Simulation summary

An O atom (bonded to 2 In, 1 Ga and 1 Zn at 1.91 to 2.60 Å) in amorphous InGaZnO4 with a low mass density of 4.75 g cm⁻³ (defect-free, melt-quenched sample 7) was studied in r2SCAN meta-GGA (remark: such values missed their lab check; a learned potential made the glass), where its C_Q (e²qQ/h) of ¹⁷O equals 5.08 MHz and its η_Q equals 0.17.